Computed values

1. SiO2(101) (α-cristobalite, 4.9 single silanols/nm²), reaction O-Zr(NEtMe)3* + H → O-Zr(NEtMe)2(NMeCHMe)* + H2 (hydrogen abstraction by a radical; following O-H* + Zr(NEtMe)4 → O-Zr(NEtMe)3* + HNEtMe; the grafted Zr is bonded to one O and one OH of the surface), 1.63 nm² cell: r2SCAN+rVV10 (remark: the saddle may be that of another motion; so low a frequency is only rough) lower bound on the magnitude of the TS imaginary frequency 116 1/cm
2. Ge(100)-2×1 with the dangling bond of every dimer atom saturated by one H, etch step (*Ge)2(*GeH)Ge(OH) + HF(g) → (*Ge)2GeF(OH) + *GeH2 (HF breaking the Ge-Ge dimer bond), 1.28 nm² cell: r2SCAN+rVV10 (remark: so low a frequency is only rough) lower bound on the magnitude of the TS imaginary frequency 142 1/cm